First-principles data

[r2SCAN meta-GGA] Nb2Te2Se (C2/m, No. 12): electronic density of states N(EF) with SO coupling = 0.31 per eV per atom